Computed values

Formula	Symmetry	System	Functional	Result	experiment
LaNSSr	R3m	-	DFT (r2SCAN)	calculated lowest direct bandgap 2.004 eV	-
MgPb2S5Sn2	R-3m	lattice fixed to that of Pb2CdSn2S5	hybrid DFT (HSE06)	calculated lowest direct bandgap 0.642 eV	-
RbLiZnO2	P3m1	-	B1WC	calculated lowest direct bandgap 3.106 eV	-
ordered Rb2S0.5Se0.5	R-3m	lattice fixed to that of Cs4SSe	RS-DDH	calculated lowest direct bandgap 3.500 eV	-
F4H2Hg	C2/m	P = 3 GPa	GW (G₀W₀@HSE06)	calculated lowest direct bandgap 6.357 eV	-
Bi2O6Sr	P-31m	-	HISS	calculated lowest direct bandgap 3.575 eV	-
Bi4Cl4OSSe2	Cm	under uniaxial strain of +1.5% in the [001] direction	r²SCAN+D3(BJ)	calculated lowest direct bandgap 1.940 eV	-
SrCu2SiS3Se	P1	+1.6% biaxial strain in the (001) plane	hybrid DFT (HSE06)	calculated lowest direct bandgap 2.650 eV	-
AsBiMg2Rb2	P4mm	-	DFT (r2SCAN)	calculated lowest direct bandgap 1.065 eV	-
Ag4Te4Ti	I-42m	biaxially strained by -1.5% in the (110) plane	HISS+SOC	calculated lowest direct bandgap 1.959 eV; strain energy 2.734 meV atom⁻¹; average in-plane normal stress (+ tensile, − compressive) -1.002 GPa	-
Se5Sn4Sr	Immm	under uniaxial strain of -2% in the [010] direction	mTASK	calculated lowest direct bandgap 0.740 eV	-
anatase O2Ti	I41/amd	under uniaxial strain of +0.8% in the [001] direction	DD-RSH-CAM	calculated lowest direct bandgap 5.056 eV	unstrained O2Ti (anatase, I41/amd): smallest direct gap = 3.5 eV